First-principles data

chalcopyrite CuAlS2 (I-42d), (110) surface by the study of adsorption in HSE06+D4 (starting from r2SCAN's structures) -> ΔE$_{ads}$(CO) at the HSE06-D4 level -0.66 eV
Zn$_3$Ta$_2$O$_8$ (zinc tantalum oxide) (C2/c), (110) face by the study of adsorption in HSE06+D4 (starting from r2SCAN's structures) -> ΔE$_{ads}$(CO) at the HSE06-D4 level -0.62 eV
Ba$_3$ZrNb$_2$O$_9$ (barium zirconium niobium oxide) (P6$_3$/mmc), (0001) face, slab: large by the study of adsorption in HSE06+D4 (starting from r2SCAN's structures) -> ΔE$_{ads}$(CO) at the HSE06-D4 level -1.18 eV
SrBi2Te4 (R-3m), (0001) surface by the study of adsorption in HSE06+D4 (starting from r2SCAN+rVV10's structures) -> ΔE$_{ads}$(CO) at the HSE06-D4 level -0.11 eV
Gd$_3$AlO (gadolinium aluminum oxide) (Pm$\bar{3}$m), (100) face by the study of adsorption in HSE06+D4 (starting from r2SCAN's structures) -> ΔE$_{ads}$(CO) at the HSE06-D4 level -3.53 eV
(001) CaFe2O4-type SrIn$_2$O$_4$ surface by the study of adsorption in HSE06+D4 (starting from r2SCAN+rVV10's structures) -> ΔE$_{ads}$(CO) at the HSE06-D4 level -0.54 eV
Sn$_5$Se$_7$ (tin selenide) (P2$_1$/m), (001) face, slab: large by the study of adsorption in HSE06+D4 (starting from r2SCAN's structures) -> ΔE$_{ads}$(CO) at the HSE06-D4 level -0.05 eV
MoCl$_3$ (molybdenum chloride) (P$\bar{3}$1c), (0001) face by the study of adsorption in HSE06+D4 (starting from r2SCAN's structures) -> ΔE$_{ads}$(CO) at the HSE06-D4 level -0.09 eV